DFT results

| compound | symmetry | system | theory | result |
|---|---|---|---|---|
| orthorhombic IrCuAl₂ | Cmme, #67 | - | HISS+SOC | mean density of states in a window of roughly ±0.4 eV centred on EF 0.060 states/eV per atom |
| Sr2Au4InSn3 | P-4m2 | Mg substituting for In, 1 in 4 | BEEF-vdW | mean density of states in a window of roughly ±0.4 eV centred on EF 0.400 states/eV per atom |
| monoclinic Sn₂Si₆C₇Ge | Cm, #8 | V_C⁰ (site 4 of 7), supercell of 32 atoms | GGA-PBEsol | mean density of states in a window of roughly ±0.4 eV centred on EF 0.125 states/eV per atom |
| tetragonal Ba₂Pd₄AuSn₃ | P-4m2, #115 | Si_Sn (5-fold site), dopant: Si, 16.7% | GGA-PBEsol | mean density of states in a window of roughly ±0.4 eV centred on EF 0.525 states/eV per atom |
| tetragonal Mg₉In₂Al | P4/mmm, #123 | Ca_Mg (site 1 of 4), 1 out of 36 | SOGGA | mean density of states in a window of roughly ±0.4 eV centred on EF 0.416 states/eV per atom |
| tetragonal Mg₂Sc₂Ir₄B | I4/mmm, #139 | Sn_Mg, 1 out of 8 | r²SCAN+D3(BJ) | mean density of states in a window of roughly ±0.4 eV centred on EF 0.271 states/eV per atom |
| trigonal Hf₃TaS₇Se | P3m1, #156 | - | r²SCAN+D3(BJ) | mean density of states in a window of roughly ±0.4 eV centred on EF 0.224 states/eV per atom |
| hexagonal Ti₄SnN₂O | P-6m2, #187 | - | TM | mean density of states in a window of roughly ±0.4 eV centred on EF 0.527 states/eV per atom |
| TiMoCu | P4/nmm | - | LDA | mean density of states in a window of roughly ±0.4 eV centred on EF 0.586 states/eV per atom |
| tetragonal Cu₈Ge | I4/mmm, #139 | Pd_Cu (next to 10 Cu and 2 Ge), 1 out of 24 | HSE | mean density of states in a window of roughly ±0.4 eV centred on EF 0.244 states/eV per atom |
| monoclinic Nb₃MoRu | C2/c, #15 | - | GGA-PBEsol | mean density of states in a window of roughly ±0.4 eV centred on EF 0.535 states/eV per atom |
| orthorhombic GeSi₃C₃Sn | Amm2, #38 | B_C (4-fold site), 1 out of 12 | LDA | mean density of states in a window of roughly ±0.4 eV centred on EF 0.069 states/eV per atom |
| monoclinic RuCo₅Ni₄ | Pm, #6 | - | vdW-DF2 | mean density of states in a window of roughly ±0.4 eV centred on EF 1.106 states/eV per atom; spin polarisation of the electronic states near the Fermi level -38.78 %; max. atomic spin moment ms 1.727 μ_B |
| Rh | Fm-3m | Mn substituting for Rh, 1 in 27 | BEEF-vdW | mean density of states in a window of roughly ±0.4 eV centred on EF 1.414 states/eV per atom; spin polarisation of the electronic states near the Fermi level 4.17 %; total magnetization of the cell 0.953 μ_B; max. atomic spin moment ms 3.048 μ_B |
| trigonal Y₂Pd₆P₃ | P31m, #157 | - | HSE | mean density of states in a window of roughly ±0.4 eV centred on EF 0.364 states/eV per atom |
| tetragonal IrCu₂Al₃ | P4/mmm, #123 | - | HSE | mean density of states in a window of roughly ±0.4 eV centred on EF 0.259 states/eV per atom |
| orthorhombic Y₂Ir₄NiGa₃ | C222, #21 | Ge_Ga (4-fold site), 1 out of 9 | GGA-PBEsol | mean density of states in a window of roughly ±0.4 eV centred on EF 0.663 states/eV per atom |
| ZrNbNi2Ge4 | P4mm | neutral Ni vacancy, 32-atom cell | GGA-PBEsol | mean density of states in a window of roughly ±0.4 eV centred on EF 0.569 states/eV per atom; total magnetization of the cell 0.000 μ_B; max. atomic spin moment ms 0.000 μ_B |
| cubic Ni₃Si (trinickel silicide) | Pm-3m, #221 | - | r²SCAN | mean density of states in a window of roughly ±0.4 eV centred on EF 0.608 states/eV per atom |
| CaNi3Si2 | P6/mmm | Ge substituting for Si, 1 in 12 | GGA-PBEsol | mean density of states in a window of roughly ±0.4 eV centred on EF 0.557 states/eV per atom |
| Ca2Cu3Ga2 | C2/m | - | HSE | mean density of states in a window of roughly ±0.4 eV centred on EF 0.339 states/eV per atom |
| trigonal Cu₂HfP₂ | P-3m1, #164 | Sc_Hf, 1 out of 6 | r²SCAN | mean density of states in a window of roughly ±0.4 eV centred on EF 0.126 states/eV per atom |
| ScNb2Rh9 | P4/mmm | Pt substituting for Rh (site 4 of 4), 5.56% Pt | mBEEF | mean density of states in a window of roughly ±0.4 eV centred on EF 0.657 states/eV per atom |
| TiRh2Pd | P4/mmm | - | LDA | mean density of states in a window of roughly ±0.4 eV centred on EF 0.852 states/eV per atom |
| tetragonal LaAg₂Al₂ | I4/mmm, #139 | Pb_Ag, 1 out of 10 | r²SCAN+SOC | mean density of states in a window of roughly ±0.4 eV centred on EF 0.490 states/eV per atom |
| monoclinic Ca₂Pd₆Ga | C2/m, #12 | - | r²SCAN | mean density of states in a window of roughly ±0.4 eV centred on EF 0.350 states/eV per atom; Voigt–Reuss–Hill shear modulus 35.40 GPa; Hill-averaged Young's modulus 95.85 GPa; Poisson's ratio νH in the Hill approximation 0.354; longitudinal sound speed in the polycrystalline material 4.406 km s⁻¹; speed of sound (shear waves, polycrystal) 2.096 km s⁻¹ |
| monoclinic PdNb₂TeSe₅ | Cm, #8 | - | HSE | mean density of states in a window of roughly ±0.4 eV centred on EF 0.125 states/eV per atom |
| monoclinic Sr₃Pd₇Ag₂ | C2/m, #12 | - | HSE | mean density of states in a window of roughly ±0.4 eV centred on EF 0.231 states/eV per atom |
| orthorhombic CaRhZn₂ | Cmcm, #63 | - | GGA-PBEsol | mean density of states in a window of roughly ±0.4 eV centred on EF 0.436 states/eV per atom |
| rhombohedral Sc₄Rh₂CuZn | R-3m, #166 | V_Sc⁰ (8-fold site), supercell of 32 atoms | r²SCAN | mean density of states in a window of roughly ±0.4 eV centred on EF 0.622 states/eV per atom |
| tetragonal Pt₉AuCu₂ | P4/mmm, #123 | - | mBEEF | mean density of states in a window of roughly ±0.4 eV centred on EF 0.848 states/eV per atom |
| triclinic Hf₃Ta₂NbC₆ | P-1, #2 | B_C (next to 3 Hf, 2 Nb and 1 Ta), 1 out of 12 | HSE | mean density of states in a window of roughly ±0.4 eV centred on EF 0.217 states/eV per atom |